Within optB86b-vdW on r2SCAN geometries, Ag in solid solution in MoP (molybdenum monophosphide) [P6̄m2, #187] (chemical-potential range limited by precipitation of the pure elements or by vacancies forming spontaneously, without other compounds as competing phases) (remark: the same calculation in r2SCAN missed its lab check) is found to have an equilibrium activation energy for diffusion by the P vacancy mechanism, relative to its most stable site (Mo-rich limit) of 3.49 eV and an equilibrium activation energy for diffusion by the P vacancy mechanism, relative to its most stable site (P-rich limit) of 6.92 eV.